Computed values

## quartz (SiO2) [P3221], fluorine interstitial (F(i)), total magnetic moment 0 μB for q = +1 and 1 μB for q = 0, metastable configuration at q = 0
DD-r2SCAN results
remark: the same atoms are lower as another defect; a lower electronic state was found; such barriers missed their lab check, and real ones can be far lower
classical capture barrier from the configuration-coordinate curves (electron capture at charge +1): 0.35 eV
Marcus capture barrier (electron capture at charge +1): 0.76 eV
classical capture barrier from the configuration-coordinate curves (hole capture at charge 0): 0.15 eV
Marcus capture barrier (hole capture at charge 0): 0.21 eV